DFT results

| Crystal | Symmetry | Case | Method | Result |
|---|---|---|---|---|
| NaTaB₂O₆ | R3̄, no. 148 | - | r2SCAN | weighted surface energy of the Wulff shape 0.74 J/m²; area fraction of the dominant facet family in the Wulff shape 45 %; elongation ratio of the Wulff shape 1 |
| V₃B₂ | P4/mbm, no. 127 | - | r2SCAN | weighted surface energy of the Wulff shape 3.73 J/m²; area fraction of the dominant facet family in the Wulff shape 38 %; flatness of the Wulff polyhedron 1.06; elongation ratio of the Wulff shape 1; Wulff crystal sphericity 0.96; formation energy of a 5 nm nanoparticle -0.512 eV/atom |
| Zr₂CH | P3m1, no. 156 | face: (0 0 1) | r2SCAN | weighted surface energy of the Wulff shape 1.55 J/m²; area fraction of the dominant facet family in the Wulff shape 68 %; flatness of the Wulff polyhedron 1.47; elongation ratio of the Wulff shape 1; formation energy of a 5 nm nanoparticle -0.635 eV/atom; A({0001})/A_total from the Wulff construction 31 % |
| CaSm2CF4 | R-3m | - | r2SCAN | weighted surface energy of the Wulff shape 0.60 J/m²; area fraction of the dominant facet family in the Wulff shape 58 %; flatness of the Wulff polyhedron 1.77; elongation ratio of the Wulff shape 1; Wulff crystal sphericity 0.80; formation energy of a 5 nm nanoparticle -3.145 eV/atom |
| ThTeS | Pnma, no. 62 | - | r²SCAN+rVV10 | weighted surface energy of the Wulff shape 0.84 J/m²; area fraction of the dominant facet family in the Wulff shape 31 %; flatness of the Wulff polyhedron 1; elongation ratio of the Wulff shape 1.13; formation energy of a 5 nm nanoparticle -1.800 eV/atom |
| ErSF | P4/nmm, no. 129 | - | r2SCAN | weighted surface energy of the Wulff shape 0.72 J/m²; area fraction of the dominant facet family in the Wulff shape 52 %; flatness of the Wulff polyhedron 1.46; elongation ratio of the Wulff shape 1; Wulff crystal sphericity 0.89; formation energy of a 5 nm nanoparticle -3.268 eV/atom |
| ZnPr₃PO₄ | R3̄m, no. 166 | - | r2SCAN | weighted surface energy of the Wulff shape 0.89 J/m²; area fraction of the dominant facet family in the Wulff shape 42 %; flatness of the Wulff polyhedron 1.5; elongation ratio of the Wulff shape 1; Wulff crystal sphericity 0.87; formation energy of a 5 nm nanoparticle -2.698 eV/atom |
| YSbTe | I4/mmm, no. 139 | face: (0 0 1) | r²SCAN+rVV10 | weighted surface energy of the Wulff shape 0.61 J/m²; area fraction of the dominant facet family in the Wulff shape 34 %; flatness of the Wulff polyhedron 1.24; elongation ratio of the Wulff shape 1; Wulff crystal sphericity 0.87; formation energy of a 5 nm nanoparticle -1.137 eV/atom |